| Compound | Space group | Theory | Calculated blueshift of the absorption onset from the bandgap [eV] | E_onset (direct absorption, α = 10/μm) [eV] | Direct optical absorption coefficient α at λ = 589 nm [per μm] | η_max of an ideal 0.5 μm thick solar cell (direct transitions only) [%] |
|---|---|---|---|---|---|---|
| PdPbCsCl6 | C2 | r2SCAN+rVV10 shifted to the HSE06 gap | 0.42 | 3.15 | 0.00 | 10.5 |
| AcNb6Cl18 | R-3 | r2SCAN+rVV10 shifted to the HSE06 gap | 0.76 | 1.45 | 5.1 | 6.3 |